First-principles data

formula	symmetry	system	functional	result
(100) As1 Te1 U1 surface	P4/nmm, No. 129	thickness t = 8.1 Å	r2SCAN	work function φ 4.58 eV
AuAlS2	C2/c	(001) surface, 14.6 Å film	HSE06	surface energy σ 0.29 J/m^2
Ni15 Sb1 Sn4	P4/mmm, No. 123	-	PET-OMat-S (machine-learned potential)	E_form -0.18 eV/atom
Cr5 Se2 Te6	C2/m, No. 12	-	HSE06	maximum local spin moment 3.375 μ_B